First-principles data

transition-state theory on ωB97M-V//r2SCAN+rVV10 run on amorphous Al2O3 with 7.2 OH per nm², reaction O-H* + Hf(NMe2)4 → O-Hf(NMe2)3* + HNMe2 (Hf(NMe2)4 = tetrakis(dimethylamido)hafnium) at a full inhibitor layer of aniline (bound by aniline + OH* → C6H6N* + H2O; 4.5 per nm²), 1.11 nm² cell, gas at 10 Pa (remark: not checked against measurements; from a constrained structure, not a true saddle; one patch of a glass that a learned potential made; the slab has a lower form; with estimated vibrations) finished: log10 of the rate constant of the reaction from the adsorbed state in s⁻¹ (250 °C) = -84.4
transition-state theory on HSE06-D3(BJ)//r2SCAN+rVV10 run on amorphous Si3N4 with surface densities of 4.3 NH2 and 4.3 NH per nm², reaction N-H* + SiH3Cl → N-SiH2Cl* + H2, 1.16 nm² supercell, gas pressure 10 Pa (remark: r2SCAN+rVV10 missed its lab check on sticking probabilities; its edge-sharing tetrahedra may be unusually reactive; one patch of a glass that a learned potential made; other bonds change too; the slab has a lower form; with estimated vibrations) finished: log10 of the rate constant of the reaction from the adsorbed state in s⁻¹ (250 °C) = -1.3
transition-state theory on optB88-vdW//r2SCAN+rVV10 run on bare (0001) face of ruthenium, reaction SiMe2(C2H4CF3)(NMe2) → SiMe2(C2H4CF3)* + NMe2* (SiMe2(C2H4CF3)(NMe2) = (dimethylamino)dimethyl(3,3,3-trifluoropropyl)silane), 1.01 nm² supercell, gas pressure 10 Pa (remark: r2SCAN+rVV10 missed its lab check on sticking probabilities; crowded by its periodic images; with estimated vibrations) finished: log10 of the rate constant of the reaction from the adsorbed state in s⁻¹ (250 °C) = 1.6
transition-state theory on optB88-vdW//r2SCAN+rVV10 run on amorphous HfO2 with 6.7 OH per 100 Å² of surface, reaction MoCl5 → MoCl4* + Cl* at a full inhibitor layer of butanethiol (bound by BuSH + OH* → C4H9S* + H2O; 3.3 per nm²), 1.19 nm² supercell, gas pressure 10 Pa (remark: not checked against measurements; from a constrained structure, not a true saddle; one patch of a glass that a learned potential made; with estimated vibrations) finished: log10 of the rate constant of the reaction from the adsorbed state in s⁻¹ (400 °C) = 3.5
transition-state theory on HSE06-D3(BJ)//r2SCAN+rVV10 run on amorphous SiO2 with 4.1 OH per 100 Å² of surface, reaction O-H* + MoCl5 → O-MoCl4* + HCl at a full inhibitor layer of 1,2,4-triazole (bound by triazole + OH* → C2H2N3* + H2O; 3.4 per nm²), 1.45 nm² supercell, gas pressure 10 Pa (remark: not checked against measurements; one patch of a glass that a learned potential made; the slab has a lower form; with estimated vibrations) finished: log10 of the rate constant of the reaction from the adsorbed state in s⁻¹ (400 °C) = -14.0
transition-state theory on rev-vdW-DF2//r2SCAN+rVV10 run on bare (110) face of molybdenum, reaction [C4H9S]* + SiH2(NEt2)2 → NEt2* + [C4H9S]SiH2(NEt2) (SiH2(NEt2)2 = bis(diethylamino)silane) at a full inhibitor layer of butanethiol (bound by BuSH → C4H9S* + ½ H2; 5.9 per nm²), 1.54 nm² supercell, gas pressure 10 Pa (remark: not checked against measurements; a structure isn't fully relaxed; from a constrained structure, not a true saddle; with estimated vibrations) finished: log10 of the rate constant of the reaction from the adsorbed state in s⁻¹ (250 °C) = -60.1